Simulation summary

[harmonic transition-state theory on RPBE//rev-vdW-DF2] CH2CCH2 + O → CH2CCH + OH reaction with all species adsorbed on Mo(321): log10 of the forward rate constant in s⁻¹ (200 °C, per site at unit coverages) = 2.3, log10 of the forward rate constant in s⁻¹ (300 °C, per site at unit coverages) = 4.2, log10 of the forward rate constant in s⁻¹ (400 °C, per site at unit coverages) = 5.5, log10 of the backward rate constant in s⁻¹ (300 °C, per site at unit coverages) = 2.7
[PBEsol] tetragonal P42/nmc HfO2, coherent with the (011) plane of the polar phase at +3% biaxial strain, in its own most stable orientation (remark: not checked against measurements; the tetragonal cell is distorted, and is tetragonal only on average): shortest edge of the pseudocubic cell = 5.031 Å, middle edge of the pseudocubic cell = 5.031 Å, longest edge of the pseudocubic cell = 5.385 Å
[ωB97M-V/SMD//B3LYP-D4] first intermediate in the aqueous cleavage of the Si-O bond of SiF3-OSi(OH)3 (a cluster model of SiO2) by HF2⁻ with NH4⁺, 3 further explicit waters, etchant at 1 mol/L, its parts already together, associative path; at this point: adduct: Si-O Wiberg bond order (bond to the leaving group) = 0.68, intrinsic atomic orbital charge on the central Si = 2.05 e, intrinsic atomic orbital charge on the leaving O = -1.03 e
[transition-state theory on ωB97M-V//r²SCAN+rVV10] amorphous Si3N4 surface with 4.3 NH2 nm⁻² and 4.3 NH nm⁻², reaction RuCpEt(CO)2 → Ru(C5H5)Et(CO)* + CO (RuCpEt(CO)2 = dicarbonyl(cyclopentadienyl)(ethyl)ruthenium) at a full inhibitor layer of acetylacetone (enol) (bound by Hacac + NH2* → C5H7O2* + NH3; 3.4 per nm²), less one molecule per cell,, at a gas pressure of 10 Pa, in a 1.16 nm² simulation cell (remark: not checked against measurements; a higher saddle may lie on the way; its edge-sharing tetrahedra may be unusually reactive; no saddle was found; one patch of a glass that a learned potential made; the products lie above the transition state; the slab has a lower form; with estimated vibrations): log10 of the net rate per site in s⁻¹, ignoring competing reactions (150 °C) = -21.5, log10 of the net rate per site in s⁻¹, ignoring competing reactions (250 °C) = -17.8, log10 of the net rate per site in s⁻¹, ignoring competing reactions (350 °C) = -15.3
[HISS] O vacancy close to the Si(001)/Al2O3 interface, 3.8 Å from the lower Si(001) interface (interface 2) into the amorphous Al2O3, bonded to 3 Al atoms (remark: one site in one model; a metastable level in HSE06; includes a wider rearrangement of the stack; not converged with the cell's size; an unsure charge correction; a lower structure may be missing; the same calculation in HSE06 missed its lab check): transition level above valence band of Si (+2/+1) = 0.99 eV
[HSE06-D3(BJ)//r²SCAN+rVV10] (0001)-oriented α-quartz (SiO2) with 9.7 × 10¹⁴ geminal surface hydroxyls per cm², etch step (*O)SiF3 + Cl2(g) → *OCl + SiClF3(g) (Cl2 breaking the last Si-O back bond; once the site has reacted with 1 HF), cell area 1.44 nm² (remark: r2SCAN+rVV10 missed its lab check on barriers; a lower path may exist): activation barrier (from the adsorbed state) = 3.29 eV, transition-state energy (relative to the separated reactants) = 3.08 eV, reverse barrier (from the adsorbed products) = 1.93 eV, overall barrier (largest rise from any state to a later one, desorption included) = 3.29 eV
[r2SCAN] added Cu atom in a-As2Se3, charge -1, Fermi level at the gap centre, ⟨lowest-energy site⟩ averaged over the simulation cells (remark: not checked against measurements; a learned potential made the glass; the guest binds to a flaw of the glass in some cells): solution energy (against bulk Cu) = -0.20 eV, solution energy (against a free Cu atom) = -4.09 eV
[DD-RSH-CAM + a hydrogenic model with r²SCAN's band mass] anatase TiO2 (space group I41/amd), Nb on Ti's site (remark: less sure for a partly filled d or f shell; this method missed its lab check): transition level above valence band (+1/0) = 4.66 eV, transition level below conduction band (+1/0) = 0.00 eV [measured: TiO2 (phase not stated): defect level below the conduction band 0.2 eV (for Nb, donor, impurity ionisation energy)]
[r²SCAN+rVV10] Ga adatom on free-standing single-layer hexagonal BN with a four-atom vacancy (one N plus its three nearest neighbours) and 6 O-substituted rim atoms, adsorbed state, relaxed (remark: this method missed its lab check): distance from the sheet's mid-plane = 2.13 Å
[r²SCAN+rVV10] Ga-substituted polar orthorhombic Hf0.5Zr0.5O2 with Ga on 6.25% of cation sites and 1.56% of the O sites vacant to compensate it, Hf15Zr15Ga2O63 SQS supercell, one configuration, matched to the polar phase's (111) plane at 0% biaxial strain, own lowest-energy orientation: mean Bader charge of Ga = 2.01 e, mean Bader charge of Hf = 2.73 e, mean Bader charge of Zr = 2.69 e, mean Bader charge of O = -1.35 e
[HSE06 on r²SCAN geometries] monoclinic β-Ga2O3 (C2/m) with 2.5% of the Ga atoms replaced by Si (9.5×10²⁰ cm⁻³), periodically repeated neutral dopants, site with 4 O neighbors, r2SCAN lattice constants of the pristine host, no SOC (remark: not checked against measurements): number of free electrons per dopant = 1, calculated band gap of the undoped host = 4.151 eV
[LAK on r²SCAN geometries] a-InGaZnO4 (cooling rate 3 K/ps), Ga atom (bonded to 4 O at 1.81 to 1.89 Å), quenched, defect-free, sample ID 2 (remark: such values missed their lab check; a learned potential made the glass): quadrupole coupling C_Q of ⁷¹Ga = 8.8 MHz
[ωB97M-V//ωB97X-D3(BJ)] F atom loss from gaseous SbF2 to form SbF (remark: not checked against measurements): bond dissociation energy at 0 K = 4.50 eV
[r²SCAN+rVV10] bare (0001) face of ruthenium, reaction HfCp(NMe2)3 → C11H22HfN3* + H* (by C-H scission; HfCp(NMe2)3 = (cyclopentadienyl)tris(dimethylamido)hafnium) at a full inhibitor layer of CF3COOH (bound by CF3COOH → C2O2F3* + ½ H2; 6.3 per nm²), less one molecule per cell,, surface cell area 1.57 nm² (remark: not checked against measurements; a product has no bond to the surface, and might desorb): reaction energy (from the separated reactants to the adsorbed products) = -1.20 eV
[LAK ΔSCF on r²SCAN geometries] amorphous In-Ga-Zn oxide (In:Ga:Zn = 2:1:2), In atom (neighbours O at 2.11, 2.19, 2.24, 2.26 and 2.27 Å; H at 1.86 Å; nearest metal In at 3.26 Å; 1.86 Å from the defect) at interstitial H (charge -1; as H on metal; nearest metals In at 1.9 Å, In at 2.0 Å, Zn at 3.1 Å, Zn at 3.3 Å and Zn at 3.5 Å) (remark: not checked against measurements; a learned potential made the glass; usually not the lowest form at this charge; includes a lasting rearrangement of the glass; without the cell's charged background, about 0.2 eV higher per unit of positive charge): core-level In 3d binding-energy shift (relative to its element's mean in the defect-free film) = -0.07 eV
[r²SCAN+rVV10 with HSE06 band edges] 2H-WS2, substitutional Mn impurity at the W site (remark: less sure for a partly filled d or f shell; a charge may not be stable; this method missed its lab check): transition level above valence band (-1/-2) = 1.44 eV, transition level below conduction band (-1/-2) = 0.14 eV
[transition-state theory on rev-vdW-DF2//r²SCAN+rVV10] bare (111) face of platinum, reaction MoCp2H2 → MoH(C5H5)2* + H* (MoCp2H2 = bis(cyclopentadienyl)dihydridomolybdenum), at a gas pressure of 10 Pa, in a 1.07 nm² simulation cell (remark: this method missed its lab check on sticking probabilities; its electronic state is in doubt; the adsorbed molecule has a nearly broken bond; with estimated vibrations): log10 of the rate constant of the reaction from the adsorbed state in s⁻¹ (250 °C) = 4.8
[a collision-limit estimate on ωB97M-V//PBE0-D3(BJ)] gas-phase reaction AsBr3 → AsBr2 + Br (remark: not checked against measurements): log10 of an upper bound on the high-pressure rate constant in s⁻¹ (200 °C) = -8.8, log10 of an upper bound on the high-pressure rate constant in s⁻¹ (300 °C) = -4.3, log10 of an upper bound on the high-pressure rate constant in s⁻¹ (400 °C) = -1.2
[harmonic transition-state theory on RPBE//rev-vdW-DF2] breakdown of Hf(HBr)(NH) already adsorbed on Hf/N-terminated HfN(100) into Hf(NH)* and HBr* (remark: the program warned about an electronic state; a pose with a barely broken bond is lower; a lower path, on which other bonds change too, may exist; a reactant or product has no intact minimum): log10 of the forward rate constant in s⁻¹ (200 °C) = 3.9, log10 of the forward rate constant in s⁻¹ (300 °C) = 5.4, log10 of the forward rate constant in s⁻¹ (400 °C) = 6.4
[r²SCAN-D4//ωB97X-D3(BJ)] gas-phase dissociative electron attachment e⁻ + BCl2(NHtBu) → BCl2 + NHtBu⁻ (remark: not checked against measurements): thermochemical threshold energy at 0 K = 4.54 eV
[HSE06] H_O (one H on an O site) in amorphous In-Sn-Zn oxide with In:Sn:Zn = 3:1:2 (remark: a learned potential made the glass; not checked against measurements; leaves out levels buried in the valence band; some of its traps are shallow in r2SCAN, and may ionise in a larger cell): standard deviation over sites of the filled Kohn-Sham defect level (charge -1) = 0.29 eV
[RPBE on r²SCAN+rVV10 geometries] Cr adatom on free-standing 1L 1H-WSe2 with a WSe6 nanopore (one W and all six Se bonded to it absent) (remark: the same calculation in r2SCAN+rVV10 missed its lab check; the empty opening is metastable): binding energy (at its deepest site, against the free atom, positive if bound) = 4.48 eV, energy relative to an adatom on the pristine sheet (at its deepest site) = -4.08 eV
[RPBE ΔSCF on r²SCAN+rVV10 geometries] bare RuAl(110), Zn atom (bonded to 2 C, and to 2 Al and 2 Ru of the surface) of intact adsorbed ZnEt2, coverage 1.00 per nm² (remark: its lab check passed, but had no case like this; its calibration, in a metal, may not carry over; at best metastable, as a reacted form is lower): core-level Zn 2p3/2 binding energy (from the Fermi level, calibrated to one measured line) = 1021.45 eV
[scalar-relativistic r²SCAN] an isolated pair of neutral Ne and Y atoms, lowest electronic state found, spin-unrestricted: net number of unpaired spins (1.8 Å apart) = 1, net number of unpaired spins (2 Å apart) = 1